Computed values

| formula | space group | case | theory | mean distance to the nearest neighbour [Å] | distance between the film's outermost nuclei [Å] | shortest distance between two atoms [Å] |
|---|---|---|---|---|---|---|
| GaAl<sub>4</sub>As<sub>5</sub> (100) | Imm2, no. 44 | d<sub>slab</sub> = 6.0 Å | DFT-PBEsol | 2.450 | 4.516 | 2.434 |